compound & case & theory & remark & formation energy per atom with respect to bulk metal [eV] & cluster binding energy per atom with respect to atoms in vacuum (> 0 if bound) [eV] \\
\hline
Pd5 on S-deficient monolayer MoS$_2$ (freestanding, one S vacancy per 16 top S sites) & most favorable adsorption geometry found, cluster unreacted with the surface & GGA-PBEsol & the same calculation in r2SCAN+rVV10 missed its lab check; the flat form isn't level & 1.03 & 3.41 \\